Calculated properties

formula & space group & functional & relative energy of the zinc-blende form [meV per atom] \\
\hline
LiAt & Fm$\bar{3}$m & r²SCAN+rVV10 & 10 \\
rock-salt MgSe & Fm-3m & r²SCAN & -6 \\